Simulation summary

## initially clean Mo(110) with 1.2 S atoms added per nm², recoil ejection of Mo from the surface, 0 K, 0.84 nm² cell, one trajectory: Mo kicked outward along the normal with 7.748 eV, 10 Mo-Mo and 1 Mo-S bonds to the surface, 1.66 Å below the topmost atom
r2SCAN molecular dynamics results
magnetic moment within the Mo's atomic spheres (at 14.56 fs): 0.00 μB
magnetic moment within the Mo's atomic spheres (at 27.2 fs): 1.84 μB
magnetic moment within the Mo's atomic spheres (at 44.22 fs): 2.97 μB
magnetic moment within the Mo's atomic spheres (at 63.65 fs): 3.75 μB
magnetic moment within the Mo's atomic spheres (at 82.48 fs): 4.10 μB
magnetic moment within the Mo's atomic spheres (at 112.13 fs): 4.33 μB